1. inverse perovskite Sc3InN, beryllium-on-indium substitution, 1/8 substitution: PBEsol electronic density of states near the Fermi level (within about 0.4 eV) 0.440 states/eV per atom